DFT results

a bilayer of α-In2Se3-type In2Te3 (fourfold side down) on α-In2Se3-type In2Te3 (fourfold side up) in AcBbA AbBcA stacking, sites lettered from the bottom, anions in capitals / optB86b-vdW (remark: not checked against measurements; a layer's own planes slip at some shifts, so it may keep its form only by symmetry; sensitive to the choice of valence shells) / energy relative to AcBbA BcCaB stacking 116.95 meV per unit cell / interlayer spacing between the facing atomic planes 4.139 Å